formula  space group  theory  remark  highest Γ-point phonon frequency [cm^-1]
NbAu4  I4/m  DFT (PBEsol)  without LO-TO splitting  166
Ti3VFe4  P4/mmm  DFT (PBEsol)  without LO-TO splitting  379